Simulation summary

When a substitutional Ti impurity at the Zr site in ZrCu5 in F-43m (1/4 substitution) is calculated with PBEsol, the DOS within ~0.4 eV of EF is 0.498 states/eV per atom.
We ran PBEsol on a sheet of As2Se3 and found that its formation energy per atom is -0.04 eV per atom.